* Ti2Pt2SSe7 in P3m1: rev-vdW-DF2 electronic DOS in a window of about ±0.4 eV centered on the Fermi energy 0.348 states/eV per atom
* CoCuO3 in R-3: r²SCAN electronic DOS in a window of about ±0.4 eV centered on the Fermi energy 0.790 states/eV per atom
* orthorhombic Y₃ZrAs₄ in Cmmm: r²SCAN+D3(BJ)+SOC electronic DOS in a window of about ±0.4 eV centered on the Fermi energy 0.250 states/eV per atom
* Mg2Pt5Au in Pbam, neutral Au-on-Pt antisite (site 2 of 3), 32-atom cell: HSE06 electronic DOS in a window of about ±0.4 eV centered on the Fermi energy 0.556 states/eV per atom